Computed values

With optPBE-vdW, we obtain for a (010)-oriented Pd1 Pt1 Se2 Te2 surface (Pc, monoclinic) (6.5 Å thin film) a calculated band gap of 0.29 eV.

Calculations on intermetallic NbV₄Fe₅ (P4/mmm, tetragonal) with PBEsol+DMFT yield a largest paramagnetic-state d-shell local moment at long times of 0.698 μ_B, a max. d-shell μ_inst of 1.862 μ_B and a quasiparticle mass enhancement of 1.658.

With WC, we obtain for the barium yttrium sulfide BaY₂S₃ (C2/m, monoclinic) an average DOS within approximately ±0.4 eV of the Fermi level of 0.377 states/eV per atom.

Calculations on the (001) surface of ScSe2 (C2/m) (10.4 Å film) with r²SCAN yield an ionisation energy of 5.50 eV.

Calculations on O substituting for S (site 2 of 4) in Ag2ZnSiS4 (Pc) (1 in 16) with SOGGA (remark: doubtful: it includes the strain energy of another functional's geometry) yield a substitution energy of -1.58 eV.

Calculations on ordered Cd₀.₁₂₅Hg₀.₁₂₅Zn₀.₇₅Te (Cm, monoclinic) with HSEsol yield a calculated band gap of 1.40 eV.

Calculations on Al6P2As3Sb (Pmm2) with r²SCAN yield a harmonic average of the effective mass of holes over crystal directions of 0.318 m_e, a Voigt–Reuss–Hill shear modulus of 44.80 GPa, an E_VRH of 112.4 GPa, a Poisson's ratio from the Hill-averaged bulk and shear moduli of 0.255, an empirically estimated Vickers hardness of 6.765 GPa and a polycrystalline P-wave velocity of 6.300 km s⁻¹.

Calculations on a (112̄0)-oriented intermetallic RhCu₂Al₃ surface (P3̄m1, trigonal) (4.2 Å thin film) with r²SCAN yield an average nearest-neighbour interatomic distance of 2.530 angstrom, a film thickness (nucleus to nucleus) of 2.224 angstrom and a shortest nearest-neighbor distance of 2.502 angstrom.

Calculations on Nb substituting for Ti in C4 Hf2 Si1 Ti1 (P3m1, trigonal) (1 of 4 replaced) with TM (remark: doubtful) yield a total magnetization of the cell of 0.242 μ_B and a largest local spin magnetic moment μ_spin of 0.016 μ_B.

With PBEsol, we obtain for a neutral Mo-on-Zr antisite (site 2 of 2) in Zr3TiMo2N6 (P-1) (36-atom cell, from the pure elements) a formation energy E_f of 2.09 eV.

Calculations on Ho2SbO2 (I4/mmm) with PBEsol+SOC yield an average DOS within approximately ±0.2 eV of the Fermi level of 1.508 states/eV per atom, a largest local spin magnetic moment μ_spin of 3.633 μ_B and a magnitude of the largest atomic orbital magnetic moment of 3.765 μ_B.

With r²SCAN, we obtain for InAl4P4Sb (R3m) a cell parameter a of 4.028 angstrom and a c-axis lattice parameter of 49.44 angstrom.

With rVV10, we obtain for a neutral S vacancy (site 2 of 5) in Sn4PtS10 (P-3m1) (45-atom cell, from the pure elements) a formation energy E_f of 1.38 eV.

With PET-OMat-S (machine-learned potential), we obtain for ordered Sn₀.₅Si₀.₅C₃ (I4̄, tetragonal) an elastic stiffness coefficient c44 of 231.3 GPa, a frequency of the highest optical mode at Γ in the computed cell of 975.6 cm⁻¹, a Poisson's ratio from the Hill-averaged bulk and shear moduli of 0.198, an empirically estimated Vickers hardness of 27.86 GPa, a polycrystalline P-wave velocity of 9.822 km s⁻¹ and a transverse elastic wave velocity in the polycrystal of 6.029 km s⁻¹.

With OFR2, we obtain for Hf3Si2 (P4/mbm) an average DOS within approximately ±0.4 eV of the Fermi level of 0.655 states/eV per atom.

With PBEsol, we obtain for a (110)-oriented intermetallic Sr₂Au₂Bi surface (Cmmm, orthorhombic) (4.5 Å thin film) a work function φ of 3.09 eV.

With rVV10, we obtain for a two-dimensional (2D) nanosheet of Al2 S2 Se1 (C2/m, monoclinic) (1L nanosheet) (remark: doubtful) a CBM depth below vacuum of 3.48 eV.

With r²SCAN, we obtain for a neutral As vacancy in Ca5As4P4 (C2/m) (26-atom cell) a max. displacement of host atoms of 0.252 angstrom.

With PBEsol, we obtain for Nb substituting for Zr in zirconium gallium antimonide Zr₂GaSb₃ (P4̄m2, tetragonal) (1 of 8 replaced) an average DOS within approximately ±0.4 eV of the Fermi level of 0.358 states/eV per atom.

With r²SCAN, we obtain for a (100)-oriented intermetallic Nb₃WMo₂ surface (Cmmm, orthorhombic) (9.0 Å thin film) an average DOS within approximately ±0.2 eV of the Fermi level of 0.833 states/eV per atom.

Calculations on the (101̄1) surface plane of zirconium carbide Zr₅C₄ (R3̄m, rhombohedral) (8.6 Å thin film) with PET-OMAD-S (machine-learned potential) yield a surface energy per unit area of 3.03 J/m2.

With r²SCAN, we obtain for the (001) surface of ZnSb2 (P21/c) (12.9 Å film) (remark: doubtful: this method may have relaxed the cell to another structure than the given one) a CBM depth below vacuum of 4.41 eV.

Calculations on C2 Mo5 N6 Ta6 V1 (Cm, monoclinic) (small pair separation) with r²SCAN+D3(BJ)-ATM (remark: doubtful: the reference from which the result counts may be unsound) yield a pair association energy (negative favors association) of -0.743 eV.

With MACE-MPA-0+D3(BJ) (machine-learned potential), we obtain for intermetallic CsKCdPb (Ama2, orthorhombic) a formation energy per atom of -0.11 eV per atom.